* GaAl3N3P (Amm2), neutral Al-on-Ga antisite, 64-atom cell, from the pure elements: BEEF-vdW (remark: doubtful: it includes the strain energy of another functional's geometry) ΔEf -1.29 eV
* rhombohedral Co1 Ir1 La6 Pt2 (R3), neutral La-on-Pt antisite defect (La_{Pt}) (next to 1 Ir and 6 La), 30-atom cell, chemical potentials of the pure elements: HSE06 (remark: doubtful: it includes the strain energy of another functional's geometry) ΔEf 3.64 eV
* orthorhombic Ge2 La5 Sn1 (Fmmm), neutral vacant La site (Va_{La}) (14-fold site), 32-atom cell, chemical potentials of the pure elements: PET-OMat-S (machine-learned potential) ΔEf 1.25 eV
* tetragonal Mn1 Ni5 P1 (P4/mmm), neutral vacant P site (Va_{P}), 28-atom cell, chemical potentials of the pure elements: HSE06 (remark: doubtful: it includes the strain energy of another functional's geometry) ΔEf 3.87 eV